Within LDA (VWN), rhombohedral Rh3In4 (space group R-3m) is found to have a density of states within about 0.2 eV of the Fermi energy of 0.511 states/eV per atom.
tetragonal V3Mn2Co(110) surface (space group P4/mmm) (8.1 Å film) was studied in SevenNet-0 (machine-learned potential), where its γ_surf equals 2.42 J m⁻².
Within DFT (PBEsol), the Vac(Se)× defect in a sheet of NiSe2 (36-atom cell, Se-rich) is found to have an E_f of 0.88 eV.
ZrNiCuAl (space group F-43m) was studied in DFT (PBEsol), where its density of states within about 0.2 eV of the Fermi energy equals 0.447 states/eV per atom, its avg. Fermi velocity vF equals 3.768 10⁵ m/s, its polycrystalline shear modulus in the Voigt-Reuss-Hill approximation equals 51.73 GPa, its VRH Young's modulus equals 139.7 GPa, its stiffness matrix element C11 equals 206.7 GPa and its stiffness matrix element C12 equals 129.2 GPa.